According to r2SCAN+rVV10, MgNiAl$_6$Nb$_2$V$_6$O$_{32}$ (space group R3, rhombohedral) has a total magnetic moment per atom of 0.00 Bohr magnetons per atom. At the r2SCAN+rVV10 level, RbPd2Sb2 (space group C2/m) shows a total magnetic moment per atom of 0.00 Bohr magnetons per atom.